DFT results

At the HSE12s level, Ti4GaSn (P-6m2) (-4.5% biaxial strain in the (11-20) plane) shows a computed band-gap energy of 0.0 eV.

Experiment gives Si3N4 (amorphous) a band gap of 5.0 eV (stoichiometric). According to GLLB-SC, beta-trisilicon tetranitride has a computed band-gap energy of 7.3 eV.

According to r2SCAN, Ge₇Si (Cm, #8) has a minimum optical phonon frequency ω_min at the Γ point (imaginary modes negative) of 66.55 1/cm.

At the r2SCAN level, FeCu₄S₄ (I4̄2m, #121) (+3% axial strain along [001] at fixed cross-section) shows an average nearest-neighbor distance of 2.307 Å, a d_min(S–first shell) of 2.299 Å and a longest S–X distance (X = first-shell neighbor) of 2.336 Å.